DFT results

When the cubic Al5CuO8(100) surface (F-43m, cubic) is calculated with r2SCAN+rVV10, the γ_surf is 1.21 J/m².
We ran r2SCAN+rVV10, against HSE06's band edges on an antimony-on-sulfur substitution in orthorhombic Ag2S3 (Fdd2, orthorhombic) and found that its defect donor level below the conduction band edge is 1.54 eV, its defect acceptor level above the valence band edge is 0.37 eV, its min(E_T − E_V, E_C − E_T) for the deepest defect level is 0.37 eV, its defect-related photoluminescence (PL) peak energy is 1.18 eV and its classical carrier capture barrier ΔE_b is 2.18 eV.